Simulation summary

rev-vdW-DF2 gives the reaction HfCp2Cl2(g) + SiH4(g) → HfSi(s) + 2 CpH(g) + 2 HCl(g) (remark: this method missed its lab check, putting depositions too far uphill) an electronic reaction energy ΔEr of 3.44 eV, a thermodynamic driving force as ΔG of reaction at 200 °C, each gas at 1 bar of 2.04 eV, a thermodynamic driving force as ΔG of reaction at 300 °C, each gas at 1 bar of 1.75 eV and a thermodynamic driving force as ΔG of reaction at 400 °C, each gas at 1 bar of 1.46 eV.
r2SCAN+rVV10 on rev-vdW-DF2 geometries gives an ordered monolayer of the sulfonic acid C12H26O3S (R-SO3H → RSO3* + H*, R = dodecyl, H* on a surface anion) on bare tetragonal SrTiO3(001), TiO2-ended (2.2 molecules per nm², 2 per cell) (remark: this kind of calculation missed its lab check; such changes were mostly too negative) a surface-dipole contribution to the work function change on coating (vacuum-level step, no band bending) of 0.57 eV.
r2SCAN gives Si_Ga–Be_Ga in gallium arsenide (GaAs) (charge 0, Cs symmetry, local vibrational mode: the 4th highest of 6) a KE(defect Si)/KE(mode) of 0.81, a normalized kinetic energy distribution (KED) weight in the mode for a neighboring As atom 2.34 Å away from the defect's Be of 0.10, a normalized kinetic energy distribution (KED) weight in the mode for a neighboring As atom 2.41 Å away from the defect's Si of 0.05 and an angle between ⟨110⟩ and the displacement of the defect Si atom of 8 °.
HISS gives interstitial oxygen near the interface between amorphous HfO2 and the underlying amorphous InGaZnO4 (0.7 Å deep in amorphous InGaZnO4 measured from interface 2, +1 state with 1 Hf, 1 In and 1 O neighbours, -2 state with 2 Hf and 1 In neighbours) (remark: one site in one model; the same calculation in HSE06 missed its lab check) a U_eff (q = 0) of 1.57 eV.
r2SCAN+rVV10 + harmonic transition-state theory on rescaled r2SCAN geometries and vibrations gives Cl interstitial migration in tantalum diboride (TaB2) in P6/mmm, hexagonal (along the axis of easiest diffusion, little anisotropy) (remark: not checked against measurements; the real crystal is probably full of vacancies, unlike this ideal one; the small cell strains the interstitial, raising its energy; the small cell strains the saddle, raising its energy; most of the impurity would be trapped at vacancies, so a measured diffusivity would be lower) a log₁₀ D (D in m²/s) at 100 °C of -19.2, a log₁₀ D (D in m²/s) at 400 °C of -13.7, a log₁₀ D (D in m²/s) at 800 °C of -11.2, an activation energy for diffusion from the Arrhenius slope at 400 °C of 0.91 eV and a log10 of the diffusion pre-exponential factor D0 (m²/s) at 400 °C of -6.9.
HSE06 on r2SCAN geometries gives an O atom (bonded to 1 In and 2 Ga; 3.36 Å from the defect) at interstitial H (charge +1; as a hydroxyl; nearest metals Zn at 2.3 Å, Ga at 2.6 Å, In at 2.6 Å, In at 2.7 Å and Ga at 2.9 Å) in a-InGaZnO (In:Ga:Zn = 2:3:1) (remark: such values missed their lab check; a learned potential made the glass) a ¹⁷O QCC (C_Q) of 5.05 MHz.
r2SCAN-D4/SMD//B3LYP-D4 gives the aqueous cleavage of the Ti-N bond of Ti(OOH)(OH)2-NHTi(OH)3 (a cluster model of titanium nitride in peroxide) by OH⁻ (3 further explicit waters, etchant at 1 mol/L, hydrolysis) (remark: this method missed its lab check; the change with temperature is unreliable; the metal has fewer neighbors than in many solids, so may react far more easily than its film; the metal may hold too few waters; ωB97M-V's barriers on metals are below measured ones; forms with a further bridge, which can be much lower, were left out) a base-10 logarithm of the per-bond Eyring rate in s⁻¹ at 80 °C and an etchant concentration of 1 mol L⁻¹ of 10.9.
HSE06 ΔSCF on r2SCAN geometries predicts that a Ga atom (with a share of the trapped electrons; neighbours O at 1.86, 1.97 and 1.97 Å; nearest metal Ga at 2.62 Å; 1.56 Å from the defect) at an O vacancy (charge 0; the missing O was bonded to 3 Ga; nearest metals Ga at 1.6 Å, Ga at 1.7 Å, Ga at 1.8 Å, Ga at 3.2 Å and Ga at 3.4 Å) in Ga2O3 (amorphous) (remark: not checked against measurements; a learned potential made the glass) has a Ga 2p BE shift vs. mean Ga BE of the defect-free film of -0.59 eV.
HSE06 on r2SCAN geometries predicts that a Zn atom (bonded to 4 O; 3.63 Å from the defect) at an O vacancy holding one H (charge +1; as H on metal; the missing O was bonded to 4 Zn; nearest metals Zn at 1.8 Å, Zn at 2.1 Å, Zn at 2.7 Å, Zn at 2.8 Å and Ga at 3.5 Å) in amorphous In-Ga-Zn oxide (In:Ga:Zn = 1:3:6) (remark: such values missed their lab check; a learned potential made the glass) has a nuclear quadrupole coupling constant C_Q of ⁶⁷Zn of 28.1 MHz.
r2SCAN gives the 1/2[1 -1 1](2 3 1) antiphase boundary in CsCl-type ScAl a largest interstitial void radius (void center to nearest nucleus) of 2.03 Å.
r2SCAN+rVV10 gives Sc:HfO2 in the antipolar Pbca phase, 6.25 cation% Sc, with compensating V_O on 1.56% of O sites (in-plane cell vectors of the polar phase's (111) plane scaled by +2% biaxial strain, own orientation of lowest energy, one special quasi-random Hf30Sc2O63 cell) an effective CN of Sc of 6.3, a mean interatomic distance from Sc to its bonded neighbors of 2.158 Å, an effective CN of Hf of 6.7, a mean interatomic distance from Hf to its bonded neighbors of 2.145 Å, an effective CN of O of 3.4 and a mean interatomic distance from O to its bonded neighbors of 2.145 Å.
HSE06 predicts that an O vacancy with added N near the interface of amorphous Al2O3 on amorphous InGaZn4O7 (2.2 Å into the amorphous InGaZn4O7 from interface 1) (remark: one site in one model; the defect moves or rebonds away from this site) has a shortest bond distance from the N atom, to a neighbouring O, charge state +4 of 1.326 Å, an IAO charge of the N atom, charge state +4 of -0.03 e and a maximum on-site spin moment from Hirshfeld partitioning, on N, charge state +4 of 0.56 μB.